First-principles data

At the r2SCAN+rVV10 level, a C atom (in C2H5S; bonded to 3 H and C) of reacted EtSH (split into C2H5S (on In) and H (on O)) on hydroxyl-terminated bixbyite In₂O₃(111) with 3.4 bridging OH groups per square nanometer (surface coverage 0.56 nm⁻²) (remark: other products may be lower) shows an internuclear distance of the carbon-hydrogen bond of 1.09 Å, a C-C bond distance of 1.52 Å and a height relative to the topmost heavy atom of the surface before adsorption of 2.6 Å.

At the r2SCAN+rVV10 level, a C atom (in C4H9S; bonded to 2 H and 2 C; one of 2 alike) of reacted BuSH (split into C4H9S (on Zr) and H (on O)) on hydroxylated monoclinic ZrO2(-111), with 4.5 bridging OH per nm² (coverage 0.75 per nm²) (remark: other products may be lower) shows an internuclear distance of the carbon-hydrogen bond of 1.10 Å, a C-C bond distance of 1.52 Å and a height relative to the topmost heavy atom of the surface before adsorption of 2.0 Å.